First-principles data

Compound & Symmetry & Case & Theory & Remark & Result \\
\hline
amorphous HfO$_{2}$ with 6.7 F atoms/nm² & - & Br atom (bonded to Hf of the surface) of reacted HBr (split into Br (on Hf) and H (on O)), surface coverage 0.84 nm⁻² & r2SCAN on r2SCAN+rVV10 geometries & one small patch, and a learned potential made the glass; the surface is metastable, as it has a lower form; other products may be lower & Bader charge of Br (ground state) -0.69 e; Bader charge of Br (with the core hole, counting its charge) 0.08 e; adsorbate's gain of Bader electrons with the core hole (which overstates the charge transfer) 0.23 \\
alpha-quartz SiO$_{2}$ & No. 154 & vacancy on the O sublattice neighboring a B substitutional on Si, total spin moment of 1 μB in the 0 charge state and 0 μB in the -1 charge state & HISS & the pair isn't bound at some charges; one vibration describes it poorly; the carrier moves to other atoms on the way, and a lower barrier may exist; such barriers missed their lab check, and real ones can be far lower & classical capture barrier from the configuration-coordinate curves (hole capture at charge -1) 2.12 eV; Marcus capture barrier (hole capture at charge -1) 1.17 eV \\